With CCSD(T)//ωB97X-D3(BJ), we obtain for the gas-phase protolysis SiH3N(CH3)2 + CH3C(O)OH → SiH3OC(CH3)(O) + HN(CH3)2 (remark: the same calculation in ωB97M-V missed its lab check on activation energies) an enthalpy of activation at 298 K (singlet pathway, from separated reactants) of -24.3 kJ mol⁻¹.
With r²SCAN-D4//ωB97X-D3(BJ), we obtain for the gas-phase silylation SnCl2 + Si2Cl6 → Sn(SiCl3)Cl + SiCl4 (remark: not checked against measurements) an enthalpy of activation at 298 K (singlet pathway, from separated reactants) of 124.1 kJ mol⁻¹.
Calculations on the gas-phase ligand exchange TaH3Cp2 + SiH2Cl2 → TaH2Cp2Cl + SiH3Cl with ωB97M-V//ωB97X-D3(BJ) (remark: not checked against measurements; part of the path wasn't followed, so the barrier may be higher) yield an enthalpy of activation at 298 K (singlet pathway, from separated reactants) of 77.5 kJ mol⁻¹.
With PW6B95-D3(BJ)//ωB97X-D3(BJ), we obtain for the reaction of In(CH$_{3}$)(OH)$_{2}$ with H$_{2}$O to form In(OH)$_{3}$ and CH$_{4}$ in the gas phase (remark: the same calculation in ωB97M-V missed its lab check on activation energies) an enthalpy of activation at 298 K (singlet pathway, from separated reactants) of 81.0 kJ mol⁻¹.
Calculations on the gas-phase protolysis Si(CH3)3(N(CH3)2) + CH3C(O)OH → Si(CH3)3(OC(CH3)(O)) + HN(CH3)2 with PBE0-D3(BJ)//ωB97X-D3(BJ) (remark: the same calculation in ωB97M-V missed its lab check on activation energies) yield an enthalpy of activation at 298 K (singlet pathway, from separated reactants) of 10.2 kJ mol⁻¹.
With PW6B95-D3(BJ)//ωB97X-D3(BJ), we obtain for the gas-phase protolysis W(CH3O)F5 + CH3OH → W(CH3O)2F4 + HF (remark: the same calculation in ωB97M-V missed its lab check on activation energies) an enthalpy of activation at 298 K (singlet pathway, from separated reactants) of 51.1 kJ mol⁻¹.
Calculations on the reaction of In(CH$_{3}$O)(CH$_{3}$)$_{2}$ with CH$_{3}$OH to form In(CH$_{3}$O)$_{2}$(CH$_{3}$) and CH$_{4}$ in the gas phase with PBE0-D3(BJ)//ωB97X-D3(BJ) (remark: the same calculation in ωB97M-V missed its lab check on activation energies) yield an enthalpy of activation at 298 K (singlet pathway, from separated reactants) of 46.2 kJ mol⁻¹.
Calculations on the gas-phase protolysis NbHF4 + H2 → NbH2F3 + HF with PBE0-D3(BJ)//ωB97X-D3(BJ) (remark: the same calculation in ωB97M-V missed its lab check on activation energies; the saddle lies below the separated products) yield an enthalpy of activation at 298 K (singlet pathway, from separated reactants) of 136.6 kJ mol⁻¹.
Calculations on the gas-phase ligand exchange RhCl3 + SiH(CH3)3 → RhHCl2 + SiCl(CH3)3 with ωB97M-V//ωB97X-D3(BJ) (remark: not checked against measurements; a ground state's spin is unsure) yield a ΔH‡ (298 K, triplet path, vs. separated reactants) of -80.6 kJ mol⁻¹.
With CCSD(T)//ωB97X-D3(BJ), we obtain for the gas-phase oxidative-addition pathway from RhCl(CO) + PH$_{3}$ to RhH(PH$_{2}$)Cl(CO) (remark: the same calculation in ωB97M-V missed its lab check on activation energies; its basis overbinds saddles with such heavy atoms, so the barrier is probably too low) a ΔH‡ (298 K, triplet path, vs. separated reactants) of -16.4 kJ mol⁻¹.
With PW6B95-D3(BJ)//ωB97X-D3(BJ), we obtain for the gas-phase protolysis Hf(CH3O)2(NH2)2 + NH3 → Hf(CH3O)(NH2)3 + CH3OH (remark: the same calculation in ωB97M-V missed its lab check on activation energies; the saddle lies below the separated products) an enthalpy of activation at 298 K (singlet pathway, from separated reactants) of 26.7 kJ mol⁻¹.
With PW6B95-D3(BJ)//ωB97X-D3(BJ), we obtain for the reaction MoOCl$_{3}$ + CH$_{3}$CH(CH$_{3}$)OH → MoO(CH$_{3}$CH(CH$_{3}$)O)Cl$_{2}$ + HCl in the gas phase (remark: the same calculation in ωB97M-V missed its lab check on activation energies; the saddle lies below the separated products) a doublet TS enthalpy relative to isolated reactants (T = 298 K) of -20.5 kJ mol⁻¹.